compound	system	theory	remark	result
Co(CH2CCH2)(CO)3* → Co(CH2CCH2)(CO)2* + CO* on Co(0001)	-	harmonic transition-state theory on rev-vdW-DF2	this method missed its lab check on barriers	base-10 logarithm of the forward reaction rate constant in s⁻¹ at 200 °C 11.8; base-10 logarithm of the forward reaction rate constant in s⁻¹ at 300 °C 12.1; base-10 logarithm of the forward reaction rate constant in s⁻¹ at 400 °C 12.3; log10 of the reverse rate coefficient in s⁻¹ per surface site at 300 °C, for unit coverages of the reacting species 9.1
non-crystalline In–Ga–Zn oxide with [In]:[Ga]:[Zn] = 10:1:1	In atom (bonded to 6 O; 3.80 Å from the defect) at interstitial H (charge -1; as H on metal; nearest metals In at 1.8 Å, In at 1.9 Å, Ga at 3.1 Å, Ga at 3.3 Å and In at 3.3 Å)	r²SCAN	such values missed their lab check, which had only other elements; a learned potential made the glass; usually not the lowest form at this charge; includes a lasting rearrangement of the glass	¹¹⁵In quadrupolar coupling constant C_Q 360 MHz; η (EFG) 0.80
S at the Σ19 (116)[1-10] symmetric tilt grain boundary in bcc Mo	one solute atom per 0.61 nm²	RPBE	only its sign in r2SCAN was checked against measurements	Rice-Wang change in cleavage work per impurity atom (negative when embrittling), impurity at its minimum-energy site on either cleaved surface -1.67 eV
amorphous SiO2 with 4.1 OH/nm²	tetrakis(dimethylamido)titanium adsorbed on a full inhibitor layer of bis(dimethylamino)dimethylsilane (bound by SiMe2(NMe2)2 + H* → SiC4H12N* + C2H7N; 2.1 per nm²), 1.45 nm² cell	r²SCAN+rVV10	one patch of a glass that a learned potential made; the slab has a lower form	shortest distance from the molecule's C to an inhibitor's H 2.75 Å; h(Ti) of the precursor above the uppermost heavy atom of the unperturbed layer 2.1 Å; net Bader charge of the adsorbed molecule 0.00 e
Zn and Ti co-doped wurtzite Al0.75Sc0.25N (8.33% and 8.33% of cation sites, respectively)	stress-free, one quasi-random Al28Sc12Ti4Zn4N48 cell	HSE06	the same calculation in r2SCAN+rVV10 missed its lab check	ε∞ (E ⊥ c) 4.99; ε∞,∥ 5.29
bare RuAl(110)	C atom (bonded to 3 C and Ru) of intact adsorbed Ru(EtCp)2, coverage 1.00 per nm²	PBEsol ΔSCF on r²SCAN+rVV10 geometries	its lab check passed, but had no case like this; partly dissociated, with a bond stretched by over 18%; at best metastable, as a reacted form is lower	C 1s XPS peak position on a Fermi-referenced binding-energy scale calibrated with one measured line 284.77 eV
amorphous In-Ga-O with In:Ga = 1:1	O atom (bonded to 1 In and 2 Ga at 1.93 to 2.18 Å), defect-free, quenched sample 1	LAK on r²SCAN geometries	such values missed their lab check; a learned potential made the glass	¹⁷O NMR quadrupolar coupling parameter C_Q 4.60 MHz
formation of the CrO2(NH2)⁺/Cl⁻ ion pair in electron collisions with free CrO2Cl(NH2) molecules	-	PBE0-D3(BJ)//ωB97X-D3(BJ)	not checked against measurements	0 K thermochemical limit for the reaction 9.20 eV
wurtzite-structure Al0.75Sc0.25N with 6.25% cation-site occupancy by silicon and 2.08% charge-compensating metal-site vacancies	(0001) film at +2% biaxial strain, one quasi-random Al32Sc12Si3N48 cell, single domain	PBEsol	the same calculation in r2SCAN+rVV10 missed its lab check	effective d33 of a film clamped by its substrate, along the film normal 18.96 pm/V
Ge (Fd-3m) doped with 1.56 at.% substitutional C (6.8×10²⁰ cm⁻³)	periodic array of neutral dopants, at the undoped r2SCAN lattice, no spin-orbit coupling, conduction band edge taken at L	HSE06 on r²SCAN geometries	this method missed its lab check; other states lie between the host-like edges; the band edge that is followed isn't the host's outermost in this method	theoretical shift in bandgap energy from the undoped to the doped crystal (host-like band edges) -0.068 eV
amorphous Ga2O3	O atom (bonded to 3 Ga; 2.96 Å from the defect) at an O vacancy (charge +2; the missing O was bonded to 3 Ga; nearest metals Ga at 2.1 Å, Ga at 2.1 Å, Ga at 2.3 Å, Ga at 2.7 Å and Ga at 3.1 Å)	HSE06 on r²SCAN geometries	such values missed their lab check; a learned potential made the glass	¹⁷O NMR quadrupolar coupling parameter C_Q 6.23 MHz
hexafluoroacetylacetone (enol) adsorbed on hydroxylated monoclinic HfO2(-111), with 2.3 terminal OH and 2.3 bridging OH per nm²	coverage 0.76 per nm², intact	HSE06-D3//r²SCAN+rVV10	not checked against measurements; at best metastable, as a reacted form is lower in r2SCAN+rVV10; a bond of the surface opens	ΔE_ads (negative means binding) -1.69 eV